DFT results

According to r²SCAN+U, CoO6PuSr [P-31c, #163] has an O 2p orbital occupancy per atom of 4.6 and a centroid of the occupied O 2p PDOS (E_VBM = 0) of -2.78 eV. At the r²SCAN level, AuRhTi2 [P4/mmm, #123] shows a Ti 3d orbital occupancy per atom of 2.9, a barycentre of the filled part of the Ti 3d band referenced to the Fermi energy of -1.87 eV, a Rh 4d orbital occupancy per atom of 8.4, a barycentre of the filled part of the Rh 4d band referenced to the Fermi energy of -2.81 eV, an Au 5d orbital occupancy per atom of 9.5 and a barycentre of the filled part of the Au 5d band referenced to the Fermi energy of -5.78 eV. At the r²SCAN level, Ga10O20PtSr3 [C2/m, #12] shows a Pt 5d orbital occupancy per atom of 7.6, a centroid of the occupied Pt 5d PDOS (E_VBM = 0) of -3.32 eV, a Ga 4s orbital occupancy per atom of 0.5, a centroid of the occupied Ga 4s PDOS (E_VBM = 0) of -6.30 eV, a Ga 4p orbital occupancy per atom of 0.8 and a centroid of the occupied Ga 4p PDOS (E_VBM = 0) of -4.06 eV. According to r²SCAN+U, Ca2CoFe7O24Sr6 [Cmm2, #35] has a Co 3d orbital occupancy per atom of 6.7, a barycentre of the filled part of the Co 3d band referenced to the Fermi energy of -5.25 eV, a Fe 3d orbital occupancy per atom of 5.6, a barycentre of the filled part of the Fe 3d band referenced to the Fermi energy of -6.05 eV, an O 2p orbital occupancy per atom of 5.1 and a barycentre of the filled part of the O 2p band referenced to the Fermi energy of -2.70 eV.